K2H2TeS (Cm) | DFT-LDA (remark: doubtful: it includes the strain energy of another functional's geometry) | enthalpy of mixing ΔH_mix from the P1 end members KHTe and KHS: 7.141 meV/atom